{"formula": "zinc-blende Si0.5Ge0.5", "case": "Mn dopant on a Si site, an ordered alloy, charge 0, spin 3/2, about C3v symmetry, nucleus: Ge with 3 Si at 2.38 Å and 1 Mn at 2.45 Å, 2.45 Å from the atom with the most spin", "xc": "PBEsol on HSE06 geometries", "remark": "may be spin-contaminated; sensitive to the k-mesh; rough, as it's sensitive to the k-mesh; the isotropic part lacks core polarization", "isotropic ⁷³Ge hyperfine coupling a [MHz]": 4.78, "axial ⁷³Ge hyperfine coupling b (A∥ = a + 2b) [MHz]": -0.65}
{"formula": "diamond-cubic Ge", "sg": "Fd-3m", "case": "vacancy of Ge next to interstitial F, at the measured lattice, charge 0, spin 1/2, about Cs symmetry, nucleus: Ge with 4 Ge at 2.45 Å, 6.15 Å from the atom with the most spin", "xc": "DD-PBE0 on HSE06 geometries", "remark": "sensitive to the k-mesh; the isotropic part lacks core polarization", "isotropic ⁷³Ge hyperfine coupling a [MHz]": -9.96, "axial ⁷³Ge hyperfine coupling b (A∥ = a + 2b) [MHz]": -1.27}
{"formula": "α-quartz GeO2", "case": "P dopant on a Ge site complexed with an Y dopant on a Ge site, charge +1, spin 1/2, about C1 symmetry, nucleus: Ge with 4 O at 1.73 to 1.81 Å, 1.81 Å from the atom with the most spin", "xc": "r²SCAN on HSE06 geometries", "remark": "a lower, rearranged state exists; the isotropic part lacks core polarization", "isotropic ⁷³Ge hyperfine coupling a [MHz]": 20.0, "axial ⁷³Ge hyperfine coupling b (A∥ = a + 2b) [MHz]": 0.45}